DFT results

Tm9Fe10Ge10 in Immm, orthorhombic, V(Fe)^0, Fe-rich conditions by r2SCAN -> defect formation enthalpy ΔHf 0.71 eV
Mg3RhSn in Cmcm, orthorhombic, V(Mg)^0, Mg-rich conditions by r2SCAN -> defect formation enthalpy ΔHf 0.89 eV
TiNb2C2 in R-3m, rhombohedral, V(C)^0, C-rich conditions by r2SCAN -> defect formation enthalpy ΔHf 2.49 eV
YSb3Te6 in P21/m, monoclinic, V(Sb)^0, Sb-rich conditions by r2SCAN+rVV10 -> defect formation enthalpy ΔHf 0.56 eV
Cu2MgIn2S5 in C222, orthorhombic, V(In)^0, In-rich conditions by r2SCAN -> defect formation enthalpy ΔHf 3.31 eV
Gd3YO6 in Ia-3, cubic, V(Y)^0, Y-rich conditions by r2SCAN -> defect formation enthalpy ΔHf 14.19 eV
Sc6MoO12 in R-3, rhombohedral, V(O)^0, O-rich conditions by r2SCAN -> defect formation enthalpy ΔHf 4.20 eV
Sn3WO6 in C2/c, monoclinic, V(O)^0, O-rich conditions by r2SCAN -> defect formation enthalpy ΔHf 4.28 eV
YMoO3 in Pnma, neutral O vacancy, O-rich by r2SCAN -> defect formation enthalpy ΔHf 5.38 eV
InSiS3 in P-31m, trigonal, V(Si)^0, Si-rich conditions by r2SCAN+rVV10 -> defect formation enthalpy ΔHf 3.05 eV
perovskite ScCrO3, V(Sc)^0, Sc-rich conditions by r2SCAN -> defect formation enthalpy ΔHf 9.62 eV
InTi3N2 in P63/mmc, hexagonal, V(In)^0, In-rich conditions by r2SCAN -> defect formation enthalpy ΔHf 1.70 eV
Sc4GeTe4 in C2/m, monoclinic, V(Te)^0, Te-rich conditions by r2SCAN+rVV10 -> defect formation enthalpy ΔHf 3.14 eV
Ge3TeSe2 in P-3m1, trigonal, V(Te)^0, Te-rich conditions by r2SCAN+rVV10 -> defect formation enthalpy ΔHf 1.53 eV
Au2HfAl in Fm-3m, cubic, V(Al)^0, Al-rich conditions by r2SCAN -> defect formation enthalpy ΔHf 1.21 eV
Li3Rh2Zn4 in P-3m1, trigonal, V(Zn)^0, Zn-rich conditions by r2SCAN -> defect formation enthalpy ΔHf 1.57 eV